## AlN(0001), with three F for every four top Al atoms, recoil ejection of AlF from the surface, kick along the outward normal to the group AlF as a whole, which has 3 Al-N bonds to the surface and whose Al lies 1.67 Å below the highest atom, 1.00 nm² cell at 0 K, one trajectory after a recoil of 13.59 eV
r2SCAN molecular dynamics results
magnetic moment within the AlF's atomic spheres (at 99.92 fs): 0.00 μB
magnetic moment within the AlF's atomic spheres (at 122.37 fs): 0.01 μB